| compound | symmetry | system | method | remark | ionization energy [eV] | measured |
|---|---|---|---|---|---|---|
| AlCuTe$_2$ | I$\bar{4}$2d, No. 122 | (110) face, slab thickness = 6.4 Å | HSE06 hybrid DFT | - | 5.65 | - |
| Al$_2$BaTe$_4$ | I422, No. 97 | (100) face, slab thickness = 8.5 Å | HSE06 hybrid DFT | - | 6.00 | - |
| ZnHg$_2$Mg$_2$Te$_5$ | Cm, No. 8 | (010) face, slab thickness = 4.5 Å | PBE0@PBE | - | 6.25 | - |
| HfTiO4 | P21212 | (010) surface, 7.6 Å film | vdW-DF-cx | - | 6.34 | - |
| In2GaSe3 | Cm | sheet, 2 layers | DFT-LDA | doubtful | 5.56 | - |
| Pt$_2$SnS$_6$ | C2/m, No. 12 | atomically thin sheet, 1-layer | r2SCAN+D3(BJ) | - | 6.42 | - |
| ordered In$_{0.5}$Ga$_{0.5}$P | Pmn2$_1$, No. 31 | (100) face, slab thickness = 8.0 Å | PBE+D3(BJ) | - | 5.28 | - |
| ordered AlSe$_{0.5}$S$_{0.5}$ | - | atomically thin sheet | GGA-PBE | - | 5.98 | - |
| Zr$_2$Hf$_2$Se$_3$S$_5$ | - | atomically thin sheet | GGA-PBEsol | - | 5.88 | - |
| 4H-PbI2 | P63mc | sheet, 1 layer | r2SCAN+rVV10 | - | 6.62 | - |
| wurtzite AlN | P63mc | (10-10) surface, 8.1 Å film | r2SCAN meta-GGA | - | 5.86 | AlN (P63mc): ionisation energy 9.5 eV (air-exposed epitaxial film, unchanged after sputter and anneal, synchrotron ARUPS) |
| NbCoO$_4$ | C2/m, No. 12 | (100) face, slab thickness = 11.5 Å | PBEsol+U | doubtful: the cells may differ in a second way, such as a distortion that only some of them made, so their differences needn't come from the stated change | 7.94 | - |
| BiSb$_3$Se$_2$Te$_4$ | Cm, No. 8 | atomically thin sheet, number of layers: 2 | PBE+D3(BJ) | - | 4.84 | - |
| AgSbTe$_2$ | R$\bar{3}$m, No. 166 | (11$\bar{2}$0) face, slab thickness = 8.7 Å | GGA-PBE | - | 4.26 | - |
| ordered GaTe$_{0.5}$S$_{0.5}$ | - | atomically thin sheet | DFT-LDA | doubtful | 5.34 | - |
| scheelite-type WCaO$_4$ | - | (001) face, slab thickness = 11.5 Å | GGA-PBEsol | - | 7.44 | - |
| BiSbSeTe2 | R3m | sheet, 3 layers | GGA-PBE | doubtful | 4.92 | - |
| Bi4SeTe5 | P2/m | sheet, 2 layers | PBE+D3 | - | 4.95 | - |
| InGaSe2 | P63mc | sheet, 4 layers | HSE06@PBE | doubtful | 5.96 | - |
| InAlP2 | - | (11-20) film, about 8 Å thick ({110} on the underlying cubic axes), with Sb for the outermost P | WC | - | 5.12 | - |
| ordered Mg$_{0.5}$Zn$_{0.5}$Se | R3m, No. 160 | (11$\bar{2}$0) face, slab thickness = 6.1 Å | HSE06@PBE | - | 6.47 | - |
| PbS | P6$_3$mc, No. 186 | (10$\bar{1}$0) face, slab thickness = 14.2 Å | DFT-LDA | - | 5.09 | PbS (Fm-3m): ionisation energy 5 eV (photoemission threshold) |
| BeZnO2 | I-42d | (110) surface, 6.0 Å film | DFT-LDA | - | 6.66 | - |
| huanzalaite (WMgO$_4$) | - | (010) face, slab thickness = 17.3 Å | HSE06 hybrid DFT | - | 8.10 | - |
| Ga$_3$InAs$_3$Sb | Cm, No. 8 | (010) face, slab thickness = 10.4 Å | GGA-PBEsol | - | 4.84 | - |
| LaSi2NbO8 | I-4m2 | (100) surface, 6.9 Å film | GGA-PBE | - | 7.11 | - |
| CaFI | P6$_3$/mmc, No. 194 | (11$\bar{2}$0) face, slab thickness = 5.5 Å | GGA-PBE | - | 5.90 | - |
| WSeTe | P$\bar{3}$m1, No. 164 | atomically thin sheet, 1-layer | HSE06@PBE | doubtful | 5.45 | - |
| ordered Ba$_{0.5}$Sr$_{0.5}$O | P4/mmm, No. 123 | (110) face, slab thickness = 5.4 Å | revPBE | - | 2.18 | - |
| ordered Sn$_{0.5}$Si$_{0.5}$O$_2$ | Cmmm, No. 65 | (010) face, slab thickness = 6.4 Å | LAK | - | 7.86 | - |
| Ag$_2$CO$_3$ | P2$_1$/m, No. 11 | (001) face, slab thickness = 9.8 Å | GGA-PBE | - | 6.18 | - |
| Nb$_2$MgO$_6$ | P$\bar{4}$2$_1$m, No. 113 | (100) face, slab thickness = 9.5 Å | GGA-PBEsol | - | 7.52 | - |